First-principles data

Formula & Space group & System & Theory & Remark & Result \\
\hline
SiF$_2$ precursor or reactant on an unpassivated α-Al$_2$O$_3$(0001) surface & - & coverage 0.73 per nm², reacted: split into Si (on O) and 2 × F (on Al), 2 Si-F bonds opened & RPBE-D3//r2SCAN+rVV10 & not checked against measurements; other products may be lower & adsorption energy of the reacted state relative to the gas-phase molecule (negative if exothermic) -3.35 eV \\
CCHCHCHCCHCHC* → CHCHCHC* + CCHCHC* on Rh(111) & - & - & optB88-vdW//rev-vdW-DF2 & the same calculation in rev-vdW-DF2 missed its lab check & transition-state energy relative to the adsorbed reactant 1.34 eV \\
O(2×2)/Ru(0001) surface with hcp-site O at 1/4 ML coverage & - & S atom (bonded to H and C, and to Ru of the surface; donating an H bond to O) of intact adsorbed PhSH, 0.99 nm⁻² coverage & r2SCAN on r2SCAN+rVV10 geometries & at best metastable, as a reacted form is lower & initial-state Bader charge of S (no core hole) 0.07 e; Bader charge of S with the core hole (hole charge included) -0.12 e; adsorbate Bader electron gain in the core-hole state (overstates charge transfer) 0.63 \\
I substituting for one W atom at a depth of 3.1 Å in Si-terminated tetragonal WSi$_2$(112) & - & - & BEEF-vdW on rescaled rev-vdW-DF2 geometries & the same calculation in rev-vdW-DF2 missed its lab check on pure metals; metastable, as a structure with a displaced host atom lies over 1 eV lower & reaction energy for substituting I for W, consuming HI(g) and yielding ½ H$_2$(g) and W(s) 6.36 eV \\
the aqueous oxidation of the Si-H bond of SiH(GeH3)2-H (a cluster model of SiGe) by HO2⁻ & - & 3 further explicit waters, etchant at 1 mol/L, multistep oxidation & ωB97M-V/SMD//B3LYP-D4 & this method missed its lab check; the change with temperature is unreliable & Gibbs free energy of activation ΔG‡ at 80 °C for the greatest climb from the reactants or any previously reached minimum 97.9 kJ/mol; per-bond log10 TST rate (rate in s⁻¹) for 1 M etchant at T = 80 °C -1.6 \\
Cu & Fm-3m & W-P pair (W on Cu's site and P on Cu's site), 108-site supercell & r²SCAN & - & W–P interatomic distance (most energetically favourable geometry identified) 2.44 Å \\
gas-phase reaction In(OMe)3 + NH3 → In(NH2)(OMe)2 + MeOH & - & - & r2SCAN-D4//PBE0-D3(BJ) & not checked against measurements; the saddle lies below the separated products; the reactants first form a complex; the barrier from the reactants' complex may be much higher & enthalpy of activation, ΔH‡, at T = 298 K for a single step, with separated reactants as the zero of enthalpy -51.1 kJ/mol \\
amorphous SiO$_2$ after drying, with 1.4 free OH/nm² and exposed, strained Si centers & - & surface Si atom (bonded to 4 O, and to N of the adsorbate; 1.5 Å below the adsorbate-free surface's top heavy atom) beside intact adsorbed pyridine, 0.69 nm⁻² coverage & PBEsol ΔSCF on r2SCAN+rVV10 geometries & its lab check passed, but had no case like this; one small patch, and a learned potential made the glass; the surface is metastable, as it has a lower form & Si 2p3/2 core-level binding energy (CLBE, from the surface's pre-adsorption vacuum level, aligned to one measured peak) 108.84 eV; ΔBE(Si 2p3/2) vs. the substrate peak 0.27 eV \\
CF$_3$CHFCF$_3$⁺(g) → CF$_3$CHCF$_3$⁺(g, rearranged) + F(g) & - & parent molecule: 1,1,1,2,3,3,3-heptafluoropropane & ωB97M-V//ωB97X-D3(BJ) & not checked against measurements & energy of dissociation at 0 K 1.67 eV \\
surface reaction Al(N(CH$_3$)$_2$)F(ads) → AlF(ads) + N(CH$_3$)$_2$(ads) on CoAl(110) with Al/Co termination & - & - & harmonic transition-state theory on RPBE//rev-vdW-DF2 & - & log10 of the forward rate constant in s⁻¹ at 200 °C 5.1; log10 of the forward rate constant in s⁻¹ at 300 °C 6.4; log10 of the forward rate constant in s⁻¹ at 400 °C 7.2; lg(k$_{rev}$/s⁻¹) at 300 °C, site-normalised, unit coverages 9.5 \\
gaseous MoO2MeCl & - & name: chloro(methyl)dioxomolybdenum & ωB97M-V without VV10//ωB97X-D3(BJ) & - & electric dipole moment 2.46 D \\
a-In–Ga–Zn–O with cation ratio In:Ga:Zn = 2:3:1 & - & O atom (of a hydroxyl; neighbours Ga at 2.02 Å (which has 5 O), Ga at 2.06 Å (5 O), Zn at 2.06 Å (5 O); H at 0.985 Å; 0.98 Å from the defect) at interstitial H (charge +1; as a hydroxyl; nearest metals Ga at 2.6 Å, Zn at 2.6 Å, Ga at 2.6 Å, Ga at 2.9 Å and Ga at 3.3 Å) & LAK ΔSCF on r2SCAN geometries & a learned potential made the glass; without the cell's charged background, about 0.2 eV higher per unit of positive charge & E$_B$(O 1s) − ⟨E$_B$(O 1s, defect-free film)⟩ 1.65 eV \\
elementary step Ta(CH3O)3* + * → Ta(CH3O)2* + CH3O* on Si-terminated TaSi2(10-12) & - & - & harmonic transition-state theory on r2SCAN+rVV10//rev-vdW-DF2 & the same calculation in rev-vdW-DF2 missed its lab check on barriers; the surface itself rearranges; only an estimate, as no saddle converged & log10 of the forward rate constant in s⁻¹ at 200 °C 5.1; log10 of the forward rate constant in s⁻¹ at 300 °C 6.5; log10 of the forward rate constant in s⁻¹ at 400 °C 7.5; lg(k$_{rev}$/s⁻¹) at 300 °C, site-normalised, unit coverages 3.2 \\
[TiOCl$_2$(OH)(H$_2$O)$_2$]⁻ dissolved in water & - & distorted octahedral, S = 0 & ωB97M-V/SMD//B3LYP-D4 with no outer waters & - & WBI(Ti–Cl) 0.54; titanium–oxo Wiberg bond order (WBO) 1.90; WBO(Ti–OH) 0.87; min. Ti–O(aqua) Wiberg bond order (WBO) 0.12; highest WBI among the Ti–H2O bonds 0.24 \\
monoclinic HfO$_2$ & P2$_1$/c & In substitutional on Hf, under the most favourable growth conditions for the dopant, Δμ_In = -2.98 eV and Δμ_Hf = -9.21 eV relative to the elemental phases & r2SCAN with HSE06 band edges + a polaron self-interaction correction & not checked against measurements & defect formation energy of the 0 charge state for E$_F$ at the valence band edge 2.05 eV \\
a single H adatom on bare β-Si3N4(0001) & - & - & PBEsol & not checked against measurements; the surface is metastable, as it has a lower form & ΔE$_{ads}$ from the free atom (negative = exothermic) -3.300 eV \\
F⁻-induced Si–N bond scission in Si(OH)$_3$-NHSiH$_3$ (a cluster representing silicon nitride) in water & - & 3 extra explicit H2O, [etchant] = 1 M, associative pathway & ωB97M-V/SMD//B3LYP-D4 & this method missed its lab check & free energy of the pre-reaction complex with respect to the isolated reactants at 25 °C 13.2 kJ/mol; Gibbs free energy of the first transition state (Si-F bond formation) relative to the separated reactants at 25 °C 38.5 kJ/mol; G(first intermediate, adduct) − G(separated reactants) at 25 °C 27.8 kJ/mol; ΔG of TS2 vs. separated reactants (H transfer, 25 °C) 64.8 kJ/mol; Gibbs free energy of the second intermediate (adduct) relative to the separated reactants at 25 °C 60.4 kJ/mol; ΔG(INT3, adduct) vs. separated reactants at 25 °C 39.7 kJ/mol \\
sinoite (Si$_2$N$_2$O) & - & Zn substitutional on Si, charge 0, spin 1, about C1 symmetry, nucleus: Si with 1 O at 1.61 Å and 3 N at 1.71 to 1.73 Å, 1.73 Å from the atom with the most spin & DD-PBE0 on HSE06 geometries & the isotropic part lacks core polarization & Fermi-contact hyperfine coupling a for silicon-29 16.1 MHz; b(²⁹Si) (A∥ = a + 2b) 0.19 MHz \\
aqueous conversion of [Ag(NO3)(H2O)3] (tetrahedral, singlet, ligand bound by 1 O) to [Ag(NO3)(H2O)2] (T-shaped, singlet, ligand bound by 1 O) & - & balanced by liquid water; ligand, in any protonation state: nitrate & ωB97M-V/SMD//B3LYP-D4 with 12 explicit outer waters and a learned potential's vibrations & not checked against measurements; unsure by about 10 kJ/mol & ΔG⦵ at 25 °C 22.0 kJ/mol \\
amorphous In-Ga-Zn oxide (In:Ga:Zn = 1:1:2) & - & O atom (bonded to 2 In, 1 Ga and 1 Zn at 1.85 to 2.44 Å), defect-free, quenched sample 1 & HSE06 on r2SCAN geometries & such values missed their lab check; a learned potential made the glass & ¹⁷O quadrupole coupling constant (C_Q) -2.43 MHz \\
clean Co(0001) & - & tetrakis(dimethylamido)hafnium adsorbed on a full inhibitor layer of ethanol (bound by EtOH → C2H5O* + ½ H2; 5.4 per nm²), less one molecule per cell,, 1.47 nm² of surface per supercell & transition-state theory on r2SCAN+rVV10 & not checked against measurements; the reference layer relaxed to a lower form; with estimated vibrations & log10(k$_{des}$/s⁻¹) for molecular desorption at 150 °C 12.6 \\
wurtzite ZnO doped with 66.7% Mg on the cation sites & - & zero external stress, random alloy modelled by one Mg$_{32}$Zn$_{16}$O$_{48}$ SQS & LDA & not checked against measurements & lattice parameter a 3.229 Å; lattice parameter c 5.060 Å \\
gaseous CrO2HEt & - & name: ethylhydridodioxochromium & ωB97X-D3(BJ) & - & angle O-Cr-O 116 degrees \\
monolayer MoS2, after replacing 11.5 S per nm² by F & - & removal of one surface atom as MoF6(g), 1.40 nm² cell & rev-vdW-DF2//r2SCAN+rVV10 & not checked against measurements; an upper bound & E$_{rem}$, lowest value among the sites found, any ligands sourced from the surface 11.23 eV \\
gas-phase dissociative electron attachment e⁻ + BMeBr2 → BBr2⁻ + CH3 & - & - & PBE0-D3(BJ)//ωB97X-D3(BJ) & not checked against measurements & E$_{th}$ (thermochemical, 0 K) 2.92 eV \\
otherwise Cl-saturated Si(001)(2×1) & - & reaction H2S(g) → SH* + H* (dissociative adsorption) at the two atoms of one dimer (bare Si and bare Si), slab model with a 2.36 nm² lateral cell & transition-state theory on r2SCAN+rVV10 & this method missed its lab check on barriers & log10(k/s⁻¹) from the adsorbed state at 400 °C 11.5; log10(k/s⁻¹) from the adsorbed state at 600 °C 11.8; log10(k/s⁻¹) from the adsorbed state at 800 °C 12.0; log10(k/s⁻¹) from the adsorbed state at 1000 °C 12.1 \\
H interstitial in amorphous InGaZnO$_4$ (cooling rate 3 K/ps) & - & average over samples & DD-PBE0 + transition-state theory with r2SCAN prefactors & a learned potential made the glass; the activation energy is too high, to judge by measurements & E$_a$ of defect diffusion in charge state +1, 100–400 °C 1.25 eV \\
ZrO$_2$ with the monoclinic P21/c structure and 12.5% cationic substitution by Ge & - & zero external stress, random alloy modelled by one Zr$_{28}$Ge$_4$O$_{64}$ SQS & HSE06 on r2SCAN+rVV10 geometries & not checked against measurements; the monoclinic phase is strongly distorted & calculated energy band gap (counting any defect levels) 5.17 eV \\
SiCl(OSiH$_3$) → Si(OSiH$_3$) + Cl (gas phase) & - & - & ωB97M-V//ωB97X-D3(BJ) & not checked against measurements & ΔE$_{diss}$(0 K) 4.76 eV \\
Mo at the Σ11 (113)[1-10] symmetric tilt grain boundary in fcc Ir & - & substituting for Ir, 1.17 solute atoms per nm² & LAK + Landauer transport & the same calculation in r2SCAN missed its lab check on pure metals' clean boundaries; the solute hardly binds there; the solute's site lies off the boundary plane; may not be converged & change in specific resistance relative to the clean grain boundary 0.064 fΩ m²; resistance–area product (RA) 0.362 fΩ m²; mean electron reflection probability 42.1 %; Landauer–Büttiker conductance per unit area 1.161 ×10¹⁵ S/m² \\
otherwise H-saturated Si(001)(2×1) & - & reaction SiH2Cl2(g) → SiH2Cl* + Cl* (dissociative adsorption; SiH2Cl goes to the Si atom and Cl to the Ge atom) at neighbouring atoms of two dimers in one row (bare Si and bare Ge), slab model with a 2.36 nm² lateral cell & RPBE//r2SCAN+rVV10 & not checked against measurements & binding energy before reaction (negative if bound) 0.24 eV; E(product) − E(separated reactants) -1.27 eV; product energy referenced to the separated reactants, at the energetically preferred site found -1.61 eV \\
Ti replacing one Ni atom in the topmost atomic layer of the Ni-terminated (100) surface of δ-Ni$_2$Si & - & axes chosen so that b < a < c & rev-vdW-DF2 & - & height of Ti relative to the top atomic plane of the clean surface 0.25 Å; Ti offset from the lattice site 0.27 Å; nearest-neighbor Ti–Si distance 2.50 Å; nearest-neighbor Ti–Ni distance 2.54 Å; net charge on titanium (Bader partitioning) 1.16 e; max. host atom displacement 0.28 Å \\